Computed values

Calculations on SnZn4Sb in P4/mmm, no. 123 with revTPSS (remark: doubtful) yield a density of states within about 0.2 eV of the Fermi level of 0.261 states/eV per atom.
Calculations on Mo4CoNb in Cmmm, no. 65 with TM yield a density of states within about 0.2 eV of the Fermi level of 0.934 states/eV per atom, a spin polarisation near the Fermi level of 14.92 % and a largest spin moment on one atom of 1.576 μB.
With hybrid DFT (HSE06), we obtain for In5Sr in P6/mmm, no. 191 (+1.12% shear, axes [11-20] and [0001]) a density of states within about 0.2 eV of the Fermi level of 0.482 states/eV per atom, an energy relative to the unstrained cell of 0.209 meV/atom and a shear stress of 0.207 GPa.
With DFT (LDA), we obtain for Ag2Cu5Al in I4/mmm a density of states within about 0.2 eV of the Fermi level of 0.263 states/eV per atom.